Calculated properties

compound	symmetry	case	theory	result
BxGa1−xP (x = 0.967)	P6_3mc	randomly substituted solid solution	HSE06	calculated bandgap energy 1.71 eV
Ba6TeSe2S3	C2/m	(100) surface, ending in BaSeS over Ba, from the bulk band edges	HSE06	ionisation energy 4.53 eV